Simulation summary

We ran DFT (PBE) on NbHf3C4(11-20) surface in R-3m (4.9 Å thick layer) and found that its mean distance to the nearest neighbour is 2.224 Å, its distance between the film's outermost nuclei is 3.235 Å and its shortest distance between two atoms is 2.161 Å.
When Mo2W(001) surface in Fmmm (20.0 Å thick layer) is calculated with DFT (PBEsol), the mean distance to the nearest neighbour is 2.685 Å, the distance between the film's outermost nuclei is 17.60 Å and the shortest distance between two atoms is 2.646 Å.
When GaIn2AsSb2(010) surface in Imm2 (11.4 Å thick layer) is calculated with r2SCAN meta-GGA, the mean distance to the nearest neighbour is 2.778 Å, the distance between the film's outermost nuclei is 9.166 Å and the shortest distance between two atoms is 2.632 Å.
When ordered CdS0.5Se0.5(11-20) surface in R3m (4.3 Å thick layer) is calculated with DFT (PBE), the mean distance to the nearest neighbour is 2.520 Å, the distance between the film's outermost nuclei is 2.733 Å and the shortest distance between two atoms is 2.484 Å.
We ran DFT (PBE) on 1T-IrTe2(10-10) surface (10.2 Å thick layer) and found that its mean distance to the nearest neighbour is 2.612 Å, its distance between the film's outermost nuclei is 8.662 Å and its shortest distance between two atoms is 2.575 Å.
When C40 NbSi2(0001) surface (4.4 Å thick layer) is calculated with DFT (PBEsol), the mean distance to the nearest neighbour is 2.562 Å, the distance between the film's outermost nuclei is 2.296 Å and the shortest distance between two atoms is 2.562 Å.
We ran DFT (PBEsol) on the (11-20) surface of InBNAs in R3m (6.9 Å film) and found that its mean distance to the nearest neighbour is 1.774 Å, its distance between the film's outermost nuclei is 5.552 Å and its shortest distance between two atoms is 1.391 Å.
We ran DFT (PBEsol) on the (111) surface of fluorite-type PtAl2 in Fm-3m (10.2 Å film) and found that its mean distance to the nearest neighbour is 2.515 Å, its distance between the film's outermost nuclei is 7.999 Å and its shortest distance between two atoms is 2.492 Å.
When NiCoHfSi2(100) surface in I-4m2 (7.5 Å thick layer) is calculated with DFT (PBE), the mean distance to the nearest neighbour is 2.321 Å, the distance between the film's outermost nuclei is 6.021 Å and the shortest distance between two atoms is 2.203 Å.
We ran DFT (PBEsol) on a thin (0001)-oriented layer of Mg2CaSb2 (thickness ≈ 8 Å, Pb substituted for the outermost Mg) and found that its mean distance to the nearest neighbour is 3.094 Å, its height between the outermost atoms is 6.531 Å and its distance from a replaced site to the nearest atom of the rest of the film is 3.063 Å.
When ordered Mg0.5Zn0.5O(11-20) surface in R-3m (7.6 Å thick layer) is calculated with DFT (PBE), the mean distance to the nearest neighbour is 2.057 Å, the distance between the film's outermost nuclei is 5.992 Å and the shortest distance between two atoms is 2.001 Å.
We ran DFT (PBEsol) on ordered W0.5Mo0.5N(100) surface in Imm2 (7.1 Å thick layer) and found that its mean distance to the nearest neighbour is 2.108 Å, its distance between the film's outermost nuclei is 5.589 Å and its shortest distance between two atoms is 2.047 Å.
When AuLi2P(0001) surface in P63/mmc (7.8 Å thick layer) is calculated with DFT (PBE), the mean distance to the nearest neighbour is 2.515 Å, the distance between the film's outermost nuclei is 6.295 Å and the shortest distance between two atoms is 2.479 Å.
We ran DFT (PBE) on B33 NiHf(001) surface in Cmcm (10.2 Å thick layer) and found that its mean distance to the nearest neighbour is 2.585 Å, its distance between the film's outermost nuclei is 8.025 Å and its shortest distance between two atoms is 2.550 Å.
When ordered Mg0.25Hg0.25Zn0.5S(11-20) surface in P3m1 (3.9 Å thick layer) is calculated with DFT (PBEsol), the mean distance to the nearest neighbour is 2.303 Å, the distance between the film's outermost nuclei is 2.542 Å and the shortest distance between two atoms is 2.242 Å.
We ran DFT (PBE) on AgSr2O4(001) surface in I4/mmm (18.7 Å thick layer) and found that its mean distance to the nearest neighbour is 2.179 Å, its distance between the film's outermost nuclei is 16.62 Å and its shortest distance between two atoms is 2.049 Å.
When ordered Hf0.5Zr0.5O2 in I41/a is calculated with DFT (PBE) (remark: doubtful), the mean distance to the nearest neighbour is 2.065 Å and the mean distance from Hf to its 4 nearest neighbours is 2.062 Å.
We ran DFT (PBEsol) on the (110) surface of NbP in I41md (10.6 Å film) and found that its mean distance to the nearest neighbour is 2.467 Å, its distance between the film's outermost nuclei is 9.464 Å and its shortest distance between two atoms is 2.373 Å.
When NiRuSi2(110) surface in P4/mmm (4.1 Å thick layer) is calculated with DFT (PBEsol), the mean distance to the nearest neighbour is 2.402 Å, the distance between the film's outermost nuclei is 2.069 Å and the shortest distance between two atoms is 2.382 Å.
When InMg5(10-10) surface in P-62m (4.8 Å thick layer) is calculated with DFT (PBE), the mean distance to the nearest neighbour is 3.118 Å, the distance between the film's outermost nuclei is 3.179 Å and the shortest distance between two atoms is 3.105 Å.
We ran DFT (PBEsol) on Ge2ScSbTe5(010) surface in Cm (11.9 Å thick layer) and found that its mean distance to the nearest neighbour is 2.778 Å, its distance between the film's outermost nuclei is 9.521 Å and its shortest distance between two atoms is 2.735 Å.
When InAlAsBi(11-20) surface in R3m (11.2 Å thick layer) is calculated with r2SCAN meta-GGA, the mean distance to the nearest neighbour is 2.566 Å, the distance between the film's outermost nuclei is 9.604 Å and the shortest distance between two atoms is 2.411 Å.
When ordered In0.6Al0.4As0.4Sb0.6(100) surface in Imm2 (4.4 Å thick layer) is calculated with DFT (PBE), the mean distance to the nearest neighbour is 2.624 Å, the distance between the film's outermost nuclei is 3.239 Å and the shortest distance between two atoms is 2.419 Å.
We ran DFT (PBE) on ε-TaN(10-10) surface in P-62m (12.1 Å thick layer) and found that its mean distance to the nearest neighbour is 2.093 Å, its distance between the film's outermost nuclei is 10.22 Å and its shortest distance between two atoms is 2.052 Å.
When the (110) surface of rock-salt LaAs in Fm-3m (19.7 Å film) is calculated with DFT (PBE), the mean distance to the nearest neighbour is 3.037 Å, the distance between the film's outermost nuclei is 17.41 Å and the shortest distance between two atoms is 2.947 Å.
We ran DFT (PBEsol) on the (100) surface of ThCu2Ge2 in I4/mmm (6.2 Å film) and found that its mean distance to the nearest neighbour is 2.536 Å, its distance between the film's outermost nuclei is 4.446 Å and its shortest distance between two atoms is 2.372 Å.
When the (100) surface of Ta5Nb in P2/m (5.7 Å film) is calculated with DFT (PBEsol), the mean distance to the nearest neighbour is 2.660 Å, the distance between the film's outermost nuclei is 4.123 Å and the shortest distance between two atoms is 2.648 Å.
We ran DFT (PBEsol) on HfSiC2(11-20) surface in P3m1 (4.9 Å thick layer) and found that its mean distance to the nearest neighbour is 1.939 Å, its distance between the film's outermost nuclei is 3.609 Å and its shortest distance between two atoms is 1.791 Å.
We ran DFT (PBE) on the (11-20) surface of CrN in P-6m2 (8.0 Å film) and found that its mean distance to the nearest neighbour is 1.965 Å, its distance between the film's outermost nuclei is 6.676 Å and its shortest distance between two atoms is 1.894 Å.
We ran DFT (PBE) on the (010) surface of TaNbP2 in Imm2 (8.4 Å film) and found that its mean distance to the nearest neighbour is 2.474 Å, its distance between the film's outermost nuclei is 6.726 Å and its shortest distance between two atoms is 2.384 Å.
When NiHfGeSi(100) surface in Pmn21 (5.8 Å thick layer) is calculated with DFT (PBEsol), the mean distance to the nearest neighbour is 2.455 Å, the distance between the film's outermost nuclei is 4.386 Å and the shortest distance between two atoms is 2.289 Å.
We ran r2SCAN meta-GGA on ordered Ga0.2Al0.8Sb(11-20) surface in R3m (6.5 Å thick layer) and found that its mean distance to the nearest neighbour is 2.658 Å, its distance between the film's outermost nuclei is 4.872 Å and its shortest distance between two atoms is 2.637 Å.